Relaxed structures from a DFT study of these cases:
- solid Fe(C10H12O)(CO)3 (C10H12O has SMILES CC(=O)C=CC1=CCCC=C1); molecular crystal
- gaseous Fe(C10H12O)(CO)3 (C10H12O has SMILES CC(=O)C=CC1=CCCC=C1)

They can include metastable forms, forms that only their symmetry keeps from distorting, and reference structures, such as a clean host or a free molecule. Many lattices were held, and may come from another functional.

The crystal (Fe(C10H12O)(CO)3), relaxed in rev-vdW-DF2 with the lattice free:
{"group": "P2_1/c", "cell": {"a": 12.564, "b": 5.734, "c": 16.622, "beta": 97.64}, "sites": [["C", "4e", 0.1085, 0.7053, 0.2743], ["C", "4e", 0.1227, 0.5719, 0.9563], ["C", "4e", 0.1392, 0.0146, 0.8248], ["C", "4e", 0.1425, 0.5385, 0.5457], ["C", "4e", 0.2007, 0.6312, 0.7702], ["C", "4e", 0.2246, 0.518, 0.3966], ["C", "4e", 0.2521, 0.5615, 0.0847], ["C", "4e", 0.2865, 0.6251, 0.8279], ["C", "4e", 0.2979, 0.7084, 0.3954], ["C", "4e", 0.3747, 0.7406, 0.4653], ["C", "4e", 0.3775, 0.5768, 0.5307], ["C", "4e", 0.448, 0.6297, 0.6073], ["C", "4e", 0.4629, 0.0571, 0.1713], ["Fe", "4e", 0.2244, 0.7413, 0.5024], ["H", "4e", 0.0442, 0.6986, 0.7999], ["H", "4e", 0.0672, 0.0951, 0.8439], ["H", "4e", 0.0727, 0.6544, 0.2126], ["H", "4e", 0.172, 0.1454, 0.7856], ["H", "4e", 0.1941, 0.505, 0.7204], ["H", "4e", 0.2555, 0.1462, 0.9241], ["H", "4e", 0.3505, 0.0042, 0.3273], ["H", "4e", 0.3632, 0.109, 0.0183], ["H", "4e", 0.3902, 0.0627, 0.2019], ["H", "4e", 0.4271, 0.6064, 0.9703], ["H", "4e", 0.4681, 0.5175, 0.2829], ["H", "4e", 0.471, 0.2317, 0.1452], ["O", "4e", 0.0557, 0.0543, 0.4274], ["O", "4e", 0.0866, 0.0896, 0.0748], ["O", "4e", 0.2651, 0.0636, 0.6402], ["O", "4e", 0.4922, 0.677, 0.1182]]}

A free molecule (13 C, 1 Fe, 12 H and 4 O atoms), relaxed in rev-vdW-DF2:
30
pbc="F F F"
H 1.87 3.742 -1.296
H 0.052 3.254 0.274
H -2.275 -3.191 1.28
H -3.805 -2.32 1.092
H -3.271 -2.809 2.733
H 2.379 2.131 -3.097
H 2.891 1.274 -1.656
H 1.543 -0.322 -2.871
H 0.354 0.897 -3.322
H -1.892 -1.025 -0.246
H -0.728 -0.482 -1.674
H -1.215 1.394 1.586
O 3.382 0.246 0.626
O 0.765 -3.258 -0.451
O 0.932 -0.93 3.494
O -2.181 -0.527 2.99
C 2.255 -0.039 0.579
C 0.706 -2.181 -0.017
C 0.738 -0.758 2.364
C 1.413 2.749 -1.28
C -2.215 -1.125 1.913
C 0.415 2.489 -0.418
C -2.934 -2.446 1.756
C 1.999 1.687 -2.162
C 1.006 0.561 -2.49
C -1.557 -0.583 0.696
C 0.081 0.181 -1.358
C -1.045 0.755 0.716
C -0.219 1.17 -0.363
Fe 0.559 -0.532 0.603
